Calculated properties

| Crystal | Space group | Functional | Remark | Result |
|---|---|---|---|---|
| LaGa2(0001) on a Ti5Si3(0001) substrate | - | r2SCAN+rVV10 | - | work of separation W_sep 3.36 J m-2; shortest nearest-neighbour distance across the interface 2.56 angstrom; Φ(LaGa2) − Φ(Ti5Si3) 1.42 eV |
| Al0.1875Ga0.8125N/Al0.125Ga0.875N on Al0.1875Ga0.8125N(0001) | - | HSE06+SOC | this method failed a lab check: barrier for holes | hole barrier from Al0.1875Ga0.8125N into Al0.125Ga0.875N -0.0330 eV |
| monoclinic Ga2O3(100)/ZrS2(0001) | - | r2SCAN+rVV10 with HSE06 band edges | - | hole barrier from Ga2O3 into ZrS2 -0.735 eV; electron barrier from ZrS2 into Ga2O3 1.76 eV |
| Cr3Si–BeTe(110) interface | - | r²SCAN | - | specific interfacial energy 2.35 J m-2 |
| Cmcm BaZnOS(110) on I-42d AgInSe2(101) | - | r2SCAN+rVV10 | - | work of separation W_sep 1.09 J m-2; shortest nearest-neighbour distance across the interface 2.04 angstrom; interface dipole -0.900 eV |
| P63/mmc Er(10-11) on I-42d CdSiAs2(110) | - | r2SCAN+rVV10 with HSE06 band edges | this method failed a lab check: a barrier's change between two metals on one substrate; 4f levels left out | electron barrier height 0.779 eV; hole barrier height 0.675 eV |
| Na2S5(110)/WSe2(0001) | - | r2SCAN+rVV10 with HSE06 band edges | - | hole barrier from Na2S5 into WSe2 -0.173 eV; electron barrier from WSe2 into Na2S5 1.19 eV |
| hexagonal BN(0001)/Si(110), coincidence cell 4 | - | r2SCAN+rVV10 with HSE06 band edges | - | hole barrier from BN into Si -1.65 eV; electron barrier from Si into BN 2.76 eV |
| TlAgTe(101) on a SnO2(101) substrate | - | r2SCAN+rVV10 | - | work of separation W_sep 0.919 J m-2; shortest nearest-neighbour distance across the interface 2.35 angstrom; interface dipole -1.37 eV |
| P42/ncm AuI(001) on Fd-3m Si(100) | - | r2SCAN+rVV10 with HSE06 band edges | - | hole barrier from AuI into Si -0.593 eV; electron barrier from Si into AuI 0.393 eV |
| BaIrGa6 | P4/mmm | r²SCAN | - | formation energy -0.48 eV/atom |
| I-42d AgGaS2(101) on F-43m InP(110), fit 2 | - | r2SCAN+rVV10 with HSE06 band edges | - | hole barrier from AgGaS2 into InP -0.226 eV; electron barrier from InP into AgGaS2 0.663 eV |
| R-3c ScBO3(10-14) on R-3m BaGeF6(01-12) | - | r2SCAN+rVV10 with HSE06 band edges | - | hole barrier from ScBO3 into BaGeF6 2.56 eV; electron barrier from BaGeF6 into ScBO3 0.320 eV |
| 1L-MoSe2 supported on TaS2 | - | r2SCAN+rVV10 with HSE06 band edges | this method failed a lab check: a barrier's change between two contacts, against spectra | electron barrier height 1.76 eV; hole barrier height 0.0444 eV |
| bilayer with CdPSe3 on top of WTeSe | - | r2SCAN+rVV10 | - | adhesion energy 15.3 meV/Å²; interfacial distance 3.53 angstrom; interface dipole -0.0448 eV |
| Zr(10-10) on a GeAsSe(001) substrate | - | r2SCAN+rVV10 | this method failed a lab check: work of separation | work of separation W_sep 2.79 J m-2 |